Crystal & Space group & System & Method & Remark & Result \\
\hline
gaseous W(CO)4(N2)⁻ & - & doublet, anion of: tetracarbonyl(dinitrogen)tungsten & ωB97X-D3(BJ) & - & shortest W-C distance (center to ligand) 1.940 Å; longest W-C distance (center to ligand) 2.034 Å; W-N distance (center to ligand) 2.109 Å; smallest C-W-C angle 88 degrees; largest C-W-C angle 169 degrees; smallest C-W-N angle 91 degrees \\
gaseous [WEt5]2 & - & - & PBE0-D3(BJ) & a ground state's spin is unsure & shortest W-C distance (centre to ligand) 2.101 Å; longest W-C distance (centre to ligand) 2.150 Å; intrinsic atomic orbital charge on the central W 1.23 e; Bader charge on the central W 1.87 e; distance between the two central atoms 5.399 Å \\
gaseous W(CO)5(PH3)⁻ & - & doublet, anion of: pentacarbonyl(phosphine)tungsten & ωB97X-D3(BJ) & the ion is at best metastable & shortest W-C distance (center to ligand) 1.982 Å; longest W-C distance (center to ligand) 2.046 Å; W-P distance 2.608 Å; smallest C-W-C angle 90 degrees; largest C-W-C angle 178 degrees; smallest C-W-P angle 88 degrees \\
gaseous WMe6⁺ & - & doublet, rearranged, cation of: hexamethyltungsten & ωB97X-D3(BJ) & - & shortest W-C distance 2.044 Å \\
gaseous W(CO)4(N2)⁺ & - & doublet, cation of: tetracarbonyl(dinitrogen)tungsten & ωB97X-D3(BJ) & - & shortest W-C distance (center to ligand) 1.992 Å; longest W-C distance (center to ligand) 2.098 Å; W-N distance (center to ligand) 2.201 Å; smallest C-W-C angle 85 degrees; largest C-W-C angle 179 degrees; smallest C-W-N angle 88 degrees \\
gaseous W(C2Me2)(CO)5 & - & C2Me2: 2-butyne & PBE0-D3(BJ) & - & shortest W-C distance (centre to ligand) 1.987 Å; longest W-C distance (centre to ligand) 2.426 Å; intrinsic atomic orbital charge on the central W 0.27 e; Bader charge on the central W 1.52 e \\
WC & P-6m2 & WC-type structure, in tension along [2-1-10], other stresses relaxed & r2SCAN meta-GGA & - & shortest W-C distance (among the unstrained crystal's neighbours, at the highest stress) 2.13 Å; longest W-C distance (among the unstrained crystal's neighbours, at the highest stress) 2.39 Å \\
gaseous W(CO)2(N2)⁺ & - & quartet, cation of: dicarbonyl(dinitrogen)tungsten & ωB97X-D3(BJ) & - & shortest W-C distance (center to ligand) 1.986 Å; longest W-C distance (center to ligand) 2.057 Å; W-N distance (center to ligand) 2.196 Å; C-W-C angle 88 degrees; smallest C-W-N angle 95 degrees; largest C-W-N angle 177 degrees \\
gaseous WMe5 & - & - & PBE0-D3(BJ) & - & shortest W-C distance (centre to ligand) 2.078 Å; longest W-C distance (centre to ligand) 2.120 Å; intrinsic atomic orbital charge on the central W 1.35 e; Bader charge on the central W 1.95 e \\
gaseous W(CO)5(OH2) & - & - & PBE0-D3(BJ) & - & shortest W-C distance (centre to ligand) 1.955 Å; longest W-C distance (centre to ligand) 2.041 Å; W-O distance (centre to ligand) 2.340 Å; intrinsic atomic orbital charge on the central W 0.24 e; Bader charge on the central W 1.54 e \\
gaseous W(C6H6)(CO)2⁻ & - & doublet, anion of: (benzene)dicarbonyltungsten & ωB97X-D3(BJ) & - & shortest W-C distance (center to ligand) 1.984 Å; longest W-C distance (center to ligand) 2.300 Å; C-W-C angle 95 degrees; C-W-C6H6 angle 133 degrees \\